Simulation summary

According to HSE06 on r²SCAN geometries, an O atom (bonded to 3 Ga; 2.75 Å from the defect) at an O vacancy holding two H (charge +2; as one H on metal and a hydroxyl; the missing O was bonded to 1 Ga and 3 Zn; nearest metals Ga at 1.7 Å, Zn at 2.1 Å, Zn at 2.2 Å, Zn at 2.7 Å and Ga at 3.0 Å) in amorphous In-Ga-Zn oxide (In:Ga:Zn = 1:3:2) (remark: such values missed their lab check; a learned potential made the glass; includes a lasting rearrangement of the glass) has a quadrupole coupling C_Q of ¹⁷O of 5.27 MHz.